Simulation summary

r2SCAN meta-GGA gives GdNiAs [P-6m2, No. 187] a calculated energy band gap of 0.00 eV.
GGA-PBEsol gives Si(111) terminated with 2/3 As and 1/3 H under +1.4% strain a grafting energy E_graft of -0.239 eV per site.
r2SCAN meta-GGA gives CaBrCl [P4/nmm, No. 129] a magnetic moment per atom of 0.00 μB/atom.
r2SCAN meta-GGA gives Ir2AlSi [Fm-3m, No. 225] (without spin polarization) a ρ_calc of 13.71 g/cm³, a crystal binding energy relative to isolated atoms of 6.21 eV/atom and a density of states at the Fermi level of 1.305 per eV per atom.